First-principles data

Q: What does ωB97M-V//ωB97X-D3(BJ) give for the gas-phase dissociation Mo(NtBu)(OH)2 → Mo(NtBu)(OH) + OH (remark: not checked against measurements; a ground state's spin is unsure)?
A: The energy required to break the bond at T = 0 K is 4.27 eV.

Q: What does PBE0-D3(BJ)//ωB97X-D3(BJ) give for the gas-phase dissociation SiMe2(tBu) → SiMe(tBu) + CH3 (remark: not checked against measurements)?
A: The energy required to break the bond at T = 0 K is 2.87 eV.

Q: What does CCSD(T)//ωB97X-D3(BJ) give for the reaction AlCl2(AsH3)(g) → AlCl2(g) + AsH3(g) (remark: not checked against measurements)?
A: The energy required to break the bond at T = 0 K is 0.38 eV.

Q: What does CCSD(T)//ωB97X-D3(BJ) give for cleavage of the SiHBrI–Br bond in gas-phase SiHBr2I (remark: not checked against measurements)?
A: The energy required to break the bond at T = 0 K is 3.78 eV.

Q: What does B2GP-PLYP-D3(BJ)//ωB97X-D3(BJ) give for the gas-phase dissociation Co(CO)2(NO)(NCMe) → Co(CO)2(NO) + MeCN (NCMe: acetonitrile) (remark: not checked against measurements)?
A: The energy required to break the bond at T = 0 K is 1.09 eV.

Q: What does CCSD(T)//ωB97X-D3(BJ) give for the gas-phase dissociation SiMe3(NEt2) → SiMe2(NEt2) + CH3 (remark: not checked against measurements)?
A: The energy required to break the bond at T = 0 K is 3.86 eV.

Task: estimate the ωB97M-V//ωB97X-D3(BJ) result for cleavage of the TiF3(NH3)–F bond in gas-phase TiF4(NH3) (remark: not checked against measurements).
Answer: energy required to break the bond at T = 0 K 5.30 eV

Task: estimate the r²SCAN-D4//ωB97X-D3(BJ) result for the gas-phase dissociation AlH(iPr) → Al(iPr) + H (remark: not checked against measurements).
Answer: energy required to break the bond at T = 0 K 2.25 eV

Task: estimate the PBE0-D3(BJ)//ωB97X-D3(BJ) result for cleavage of the MoOCl2–Cl bond in gas-phase MoOCl3 (remark: not checked against measurements).
Answer: energy required to break the bond at T = 0 K 3.34 eV

Q: What does B2GP-PLYP-D3(BJ)//ωB97X-D3(BJ) give for cleavage of the FeO–Cl bond in gas-phase FeOCl (remark: not checked against measurements; the double hybrid and the other functionals disagree; a ground state's spin is unsure)?
A: The energy required to break the bond at T = 0 K is 4.65 eV.

Q: What does PBE0-D3(BJ)//ωB97X-D3(BJ) give for the gas-phase dissociation AsH2(tBu) → AsH2 + tBu (remark: not checked against measurements)?
A: The energy required to break the bond at T = 0 K is 2.28 eV.

Task: estimate the B2GP-PLYP-D3(BJ)//ωB97X-D3(BJ) result for the gas-phase dissociation As(O)H → AsO + H (remark: not checked against measurements).
Answer: energy required to break the bond at T = 0 K 2.37 eV